Simulation summary

crystal & space group & system & theory & remark & density of states within about 0.2 eV of the Fermi energy [states/eV per atom] \\
\hline
ScAlNAs & R3m & on the lattice of GaAlNAs & BEEF-vdW & - & 0.121 \\
hcp Ca & P63/mmc & - & OFR2 & doubtful & 1.203 \\